DFT results

We ran DFT-PBEsol on a (11-20)-oriented Y₄RuCu₂Zn surface (R-3m, #166) (4.9 Å film) and found that its electron work function is 3.00 eV.
We ran DFT-PBEsol on a (11-20)-oriented V₄ZnAlC₂ surface (P-6m2, #187) (7.2 Å film) and found that its electron work function is 3.79 eV.